Calculated properties

Calculations on Sc2O3 in C2/m (+3.6% shear strain between [001] and [010]) with DFT-r2SCAN yield a hole conductivity effective mass (directional harmonic mean) of 2.489 m_e, an energy relative to the unstrained structure of 3.428 meV atom⁻¹ and a shear stress of 2.498 GPa.

Calculations on C8H12O4 in P-1 (under 8 GPa) with r2SCAN+D3(BJ) yield a hole conductivity effective mass (directional harmonic mean) of 1.905 m_e.

Calculations on Cu3PSSe3 in Cm with TASK yield a hole conductivity effective mass (directional harmonic mean) of 0.346 m_e.

With AM05, we obtain for Cd2LuSbO6 in C2/m (lattice parameters set to Ca2LuSbO6 values) (remark: doubtful) a hole conductivity effective mass (directional harmonic mean) of 2.249 m_e.

Calculations on tetrabromomethane (CBr4) in C2/c (under 8 GPa) with revTPSS yield a hole conductivity effective mass (directional harmonic mean) of 1.766 m_e.

Calculations on Sn2PtS6 in C2/m with GLLB-SC (remark: doubtful) yield a hole conductivity effective mass (directional harmonic mean) of 0.888 m_e.

With DFT-r2SCAN, we obtain for CsKPdSi2 in P-6m2 (remark: doubtful) a hole conductivity effective mass (directional harmonic mean) of 0.657 m_e.

With DFT-PBEsol, we obtain for Ti4PdPtNi2Si4 in Pm a hole conductivity effective mass (directional harmonic mean) of 1.246 m_e.

With vdW-DF-cx, we obtain for KLi3Ta4O12 in Im-3 (remark: doubtful) a hole conductivity effective mass (directional harmonic mean) of 2.241 m_e.

With r2SCAN+D3(BJ), we obtain for C4HN5 in P2_1/c a hole conductivity effective mass (directional harmonic mean) of 5.282 m_e.

With DFT-r2SCAN, we obtain for Ti3Ni3PtP4 in Cm a hole conductivity effective mass (directional harmonic mean) of 1.109 m_e.

With rVV10, we obtain for PbRuO3 in P2_1/m a hole conductivity effective mass (directional harmonic mean) of 0.558 m_e.

Calculations on C4H4O2 in P-1 (under 4 GPa) with r2SCAN+D3(BJ) yield a hole conductivity effective mass (directional harmonic mean) of 2.371 m_e.

With r2SCAN+D3(BJ), we obtain for C26H16O2 in P21/c a hole conductivity effective mass (directional harmonic mean) of 1.918 m_e.

With TASK, we obtain for carbon ditelluride (CTe2) in P4_2/mnm (remark: doubtful) a hole conductivity effective mass (directional harmonic mean) of 1.181 m_e.

Calculations on PbZn5Se6 in P3m1 (lattice parameters set to PbZn5S6 values) with DFT-r2SCAN yield a hole conductivity effective mass (directional harmonic mean) of 0.480 m_e.

Calculations on Pb7Se6Te in C2/m with DFT-r2SCAN (remark: doubtful) yield a hole conductivity effective mass (directional harmonic mean) of 0.141 m_e.

With DFT (LDA), we obtain for germanium disulphide (GeS2) in I-42d (+2% biaxial (100) strain at constant perpendicular cell length) (remark: doubtful) a hole conductivity effective mass (directional harmonic mean) of 1.184 m_e.

With r2SCAN+D4, we obtain for C5H7N11O6 in P-1 (remark: doubtful) a hole conductivity effective mass (directional harmonic mean) of 4.980 m_e.

Calculations on CuZnScSe3 in Cm with DFT-PBEsol (remark: doubtful) yield a hole conductivity effective mass (directional harmonic mean) of 0.547 m_e.

Calculations on o-hafnium(IV) oxide in Pca2_1 with TASK yield a hole conductivity effective mass (directional harmonic mean) of 1.954 m_e.

Calculations on C6H4N2Se in P2_1/c (under 6 GPa) with SOGGA11 (remark: doubtful) yield a hole conductivity effective mass (directional harmonic mean) of 4.013 m_e.

With GLLB-SC, we obtain for Mg2CdHgTe4 in I-4 (+3% equibiaxial strain in (001)) a hole conductivity effective mass (directional harmonic mean) of 0.353 m_e.

With MS2, we obtain for Hf3Si3N8 in R3 (+4.5% biaxial (0001) strain at constant perpendicular cell length) (remark: doubtful) a hole conductivity effective mass (directional harmonic mean) of 2.427 m_e.